DFT results

## a-In–Ga–Zn–O with cation ratio In:Ga:Zn = 5:1:3, Zn atom (bonded to 3 O; to 4 O without the defect; 1.73 Å from the defect) at an O vacancy (charge 0; the missing O was bonded to 1 Ga and 2 Zn; nearest metals Ga at 1.6 Å, Zn at 1.7 Å, Zn at 1.7 Å, Zn at 3.0 Å and Zn at 3.2 Å)
r2SCAN meta-GGA results
remark: not checked against measurements; a learned potential made the glass; with the core hole its sign may differ
initial-state Zn 1s binding-energy shift (relative to its element's mean in the defect-free film): 0.59 eV
initial-state Zn 1s binding-energy shift (relative to the same atom without the defect): 0.90 eV

## amorphous InGaZnO₄, Zn atom (bonded to 4 O; 3.97 Å from the defect) at an O vacancy holding two H (charge +2; as one H on metal and a hydroxyl; the missing O was bonded to 1 In, 1 Ga and 1 Zn; nearest metals Zn at 1.9 Å, Ga at 2.0 Å, In at 2.5 Å, Ga at 2.7 Å and Ga at 3.1 Å)
r2SCAN meta-GGA results
remark: not checked against measurements; a learned potential made the glass; without the cell's charged background, about 0.2 eV higher per unit of positive charge; with the core hole its sign may differ
initial-state Zn 1s binding-energy shift (relative to its element's mean in the defect-free film): 0.07 eV
initial-state Zn 1s binding-energy shift (relative to the same atom without the defect): 0.06 eV

## a-In–Ga–Zn–O with cation ratio In:Ga:Zn = 2:1:1, Zn atom (bonded to 4 O; 3.21 Å from the defect) at an O vacancy (charge 0; the missing O was bonded to 1 In and 2 Ga; nearest metals In at 1.5 Å, Ga at 1.7 Å, Ga at 2.8 Å, Zn at 3.2 Å and Zn at 3.3 Å)
r2SCAN meta-GGA results
remark: not checked against measurements; a learned potential made the glass; with the core hole its sign may differ
initial-state Zn 1s binding-energy shift (relative to its element's mean in the defect-free film): -0.25 eV
initial-state Zn 1s binding-energy shift (relative to the same atom without the defect): -0.02 eV

## a-In–Ga–Zn–O with cation ratio In:Ga:Zn = 1:1:4, Zn atom (bonded to 5 O; 3.96 Å from the defect) at interstitial H (charge +1; as a hydroxyl; nearest metals In at 2.5 Å, Zn at 2.5 Å, Zn at 2.5 Å, Zn at 2.7 Å and In at 2.8 Å)
r2SCAN meta-GGA results
remark: not checked against measurements; a learned potential made the glass; includes a lasting rearrangement of the glass; without the cell's charged background, about 0.2 eV higher per unit of positive charge; with the core hole its sign may differ
initial-state Zn 1s binding-energy shift (relative to its element's mean in the defect-free film): -0.39 eV
initial-state Zn 1s binding-energy shift (relative to the same atom without the defect): -0.06 eV

## amorphous indium zinc oxide with an atomic In:Zn ratio of 1:1, Zn atom (bonded to 4 O; 3.86 Å from the defect) at an O vacancy (charge 0; the missing O was bonded to 2 In and 1 Zn; nearest metals Zn at 1.7 Å, In at 1.7 Å, In at 2.1 Å, In at 3.2 Å and In at 3.4 Å)
r2SCAN meta-GGA results
remark: not checked against measurements; a learned potential made the glass; with the core hole its sign may differ
initial-state Zn 1s binding-energy shift (relative to its element's mean in the defect-free film): -0.04 eV
initial-state Zn 1s binding-energy shift (relative to the same atom without the defect): 0.07 eV

## a-In–Ga–Zn–O with cation ratio In:Ga:Zn = 1:1:2, Zn atom (bonded to 3 O; to 4 O without the defect; 2.17 Å from the defect) at an O vacancy (charge 0; the missing O was bonded to 1 In, 1 Ga and 2 Zn; nearest metals In at 1.5 Å, Zn at 2.2 Å, Zn at 2.3 Å, Ga at 2.7 Å and Zn at 3.5 Å)
r2SCAN meta-GGA results
remark: not checked against measurements; a learned potential made the glass; with the core hole its sign may differ
initial-state Zn 1s binding-energy shift (relative to its element's mean in the defect-free film): 0.65 eV
initial-state Zn 1s binding-energy shift (relative to the same atom without the defect): 0.48 eV

## amorphous In-Ga-Zn oxide (In:Ga:Zn = 5:1:6), Zn atom (bonded to 4 O; 3.75 Å from the defect) at interstitial H (charge -1; as a hydroxyl; nearest metals Zn at 2.3 Å, Zn at 2.4 Å, Zn at 2.8 Å, Zn at 2.8 Å and In at 2.8 Å)
r2SCAN meta-GGA results
remark: not checked against measurements; a learned potential made the glass; it may ionize in a larger cell; metals trap two of the electrons, and in HSE06 such forms are almost never as stable as charge +1; includes a lasting rearrangement of the glass; without the cell's charged background, about 0.2 eV higher per unit of positive charge; with the core hole its sign may differ
initial-state Zn 1s binding-energy shift (relative to its element's mean in the defect-free film): 0.17 eV
initial-state Zn 1s binding-energy shift (relative to the same atom without the defect): 0.09 eV

## a-In–Ga–Zn–O with cation ratio In:Ga:Zn = 1:3:6, Zn atom (bonded to 3 O and 1 H; to 3 O without the defect; 1.91 Å from the defect) at interstitial H (charge -1; as H on metal; nearest metals Ga at 1.6 Å, Zn at 1.9 Å, Zn at 2.6 Å, Ga at 2.7 Å and Ga at 3.1 Å)
r2SCAN meta-GGA results
remark: not checked against measurements; a learned potential made the glass; usually not the lowest form at this charge; without the cell's charged background, about 0.2 eV higher per unit of positive charge; with the core hole its sign may differ
initial-state Zn 1s binding-energy shift (relative to its element's mean in the defect-free film): 0.17 eV
initial-state Zn 1s binding-energy shift (relative to the same atom without the defect): -0.11 eV

## amorphous gallium zinc oxide with an atomic Ga:Zn ratio of 1:2, Zn atom (bonded to 4 O; 2.61 Å from the defect) at interstitial H (charge +1; as a hydroxyl; nearest metals Zn at 2.3 Å, Zn at 2.4 Å, Ga at 2.5 Å, Zn at 2.5 Å and Zn at 2.6 Å)
r2SCAN meta-GGA results
remark: not checked against measurements; a learned potential made the glass; without the cell's charged background, about 0.2 eV higher per unit of positive charge; with the core hole its sign may differ
initial-state Zn 1s binding-energy shift (relative to its element's mean in the defect-free film): -0.13 eV
initial-state Zn 1s binding-energy shift (relative to the same atom without the defect): 0.24 eV

## amorphous gallium zinc oxide with an atomic Ga:Zn ratio of 1:5, Zn atom (bonded to 4 O; 3.09 Å from the defect) at interstitial H (charge -1; as a hydroxyl; nearest metals Zn at 2.2 Å, Ga at 2.3 Å, Zn at 2.5 Å, Zn at 2.6 Å and Zn at 2.7 Å)
r2SCAN meta-GGA results
remark: not checked against measurements; a learned potential made the glass; metals trap two of the electrons, and in HSE06 such forms are almost never as stable as charge +1; includes a lasting rearrangement of the glass; without the cell's charged background, about 0.2 eV higher per unit of positive charge; with the core hole its sign may differ
initial-state Zn 1s binding-energy shift (relative to its element's mean in the defect-free film): -0.27 eV
initial-state Zn 1s binding-energy shift (relative to the same atom without the defect): 0.11 eV

## amorphous In-Zn oxide (In:Zn = 1:3), Zn atom (bonded to 4 O; to 5 O without the defect; 3.48 Å from the defect) at an O vacancy (charge +2; the missing O was bonded to 2 In and 2 Zn; nearest metals In at 1.6 Å, Zn at 2.8 Å, In at 2.8 Å, Zn at 3.2 Å and Zn at 3.2 Å)
r2SCAN meta-GGA results
remark: not checked against measurements; a learned potential made the glass; includes a lasting rearrangement of the glass; without the cell's charged background, about 0.2 eV higher per unit of positive charge; with the core hole its sign may differ
initial-state Zn 1s binding-energy shift (relative to its element's mean in the defect-free film): 0.14 eV
initial-state Zn 1s binding-energy shift (relative to the same atom without the defect): 0.52 eV

## amorphous indium zinc oxide with an atomic In:Zn ratio of 1:5, Zn atom (bonded to 4 O; 4.00 Å from the defect) at an O vacancy (charge 0; the missing O was bonded to 4 Zn; nearest metals Zn at 1.7 Å, Zn at 1.9 Å, Zn at 2.1 Å, Zn at 2.8 Å and Zn at 2.9 Å)
r2SCAN meta-GGA results
remark: not checked against measurements; a learned potential made the glass; it may ionize in a larger cell; with the core hole its sign may differ
initial-state Zn 1s binding-energy shift (relative to its element's mean in the defect-free film): -0.12 eV
initial-state Zn 1s binding-energy shift (relative to the same atom without the defect): -0.04 eV